{"compound": "BaSn3O4", "space_group": "P-62c", "method": "r²SCAN", "unit-cell parameter a [Å]": 7.699, "unit-cell edge length c [Å]": 6.073, "D_calc [g cm⁻³]": 5.938, "mean nearest-neighbour distance [Å]": 2.181}
{"compound": "Y5LiIn4", "space_group": "P4/mmm", "system": "[100] axis strained by +2.4%, remaining dimensions unchanged", "method": "PBEsol", "theoretical energy gap [eV]": 0.00}
{"compound": "NaSr2Fe2N3", "space_group": "Cc", "method": "r²SCAN", "remark": "doubtful", "ΔHf [eV atom⁻¹]": -0.60}
{"compound": "CsSb", "space_group": "P21/c", "method": "r²SCAN", "theoretical energy gap [eV]": 0.79, "lab value": "CsSb (P212121): band gap 0.8 eV"}
{"compound": "Ti6AlGa2N3", "space_group": "C2/m", "method": "r²SCAN", "density of states N(E) averaged over approximately EF ± 0.4 eV [states/eV per atom]": 0.439}
{"compound": "Ta4RhSn", "space_group": "I422", "method": "LDA", "average volume per atom [Å³ per atom]": 17.5}
{"compound": "PtZrSnSe6", "space_group": "P-31m", "method": "PET-MAD-S 1.6 (machine-learned potential)", "remark": "doubtful: it includes the strain energy of another functional's geometry", "ΔHf [eV atom⁻¹]": -0.80}
{"compound": "VOCl", "system": "sheet, +4.8% biaxial strain in its plane", "method": "LDA", "density of states N(E) averaged over approximately EF ± 0.2 eV [states/eV per atom]": 0.916, "spin polarization near EF [%]": 99.82, "highest spin magnetic moment among all atomic sites [μ_B]": 1.675, "energy relative to the unstrained structure [meV/atom]": 43.89, "average in-plane stress σ2D (+ tensile, − compressive) [N/m]": 7.075}
{"compound": "BaAg2As2", "space_group": "I4/mmm", "system": "under 2 GPa", "method": "LDA", "theoretical energy gap [eV]": 0.00}
{"compound": "V15Co", "space_group": "Cmmm", "method": "PBEsol", "average volume per atom [Å³ per atom]": 12.7}
{"compound": "FePd2Se2", "space_group": "Ibam", "method": "PBEsol", "total magnetic moment per atom [Bohr magnetons per atom]": 0.04}
{"compound": "chalcopyrite AgAlSe2", "space_group": "I-42d", "method": "LDA", "ΔHf [eV atom⁻¹]": -0.57}